We ran HSE06 on r2SCAN+rVV10 geometries on a vacant O site at the 180° domain wall lying in the (100) plane of the polar o-phase (Pca2₁) of HfO2 (with the tetragonal pattern kept and the polar layers in register, charge +1, defect at (0.25, 0.75, 0.25) of the non-polar parent's cell, 3-fold O site, one defect per 51 Å² of wall, wall moving with oxygen staying in its cation tetrahedron) (remark: not checked against measurements; depends on the cell's width) and found that its clean-wall barrier for an equal wall area is 0.337 eV.

When substitutional In on the Zn site at the 180° domain wall lying in the (21-30) plane of wurtzite ZnO (an IDB* with a kink every 2½ cells, whose step moves those kinks, charge +1, one defect per 89 Å² of wall) is calculated with LDA on r2SCAN+rVV10 geometries (remark: not checked against measurements), the clean-wall barrier for an equal wall area is 0.524 eV.

When Al on the Zr sublattice paired with a missing O atom at the 180° ferroelectric domain wall on (010) in polar orthorhombic (Pca2₁) ZrO2 (with the tetragonal pattern kept and the polar layers in register, charge +1, defect at (0, 0, 0) and (0.25, -0.25, -0.25) of the non-polar parent's cell, 3-fold O site, one defect per 54 Å² of wall, wall moving with oxygen staying in its cation tetrahedron) is calculated with HSE06 on r2SCAN+rVV10 geometries (remark: not checked against measurements), the clean-wall barrier for an equal wall area is 0.041 eV.